optPBE-vdW gives YSc3Te8 [C2, no. 5] (remark: doubtful: it includes the strain energy of another functional's geometry) an energy of mixing from ScTe2 and YTe2 in the Immm structure of 7.817 meV/atom.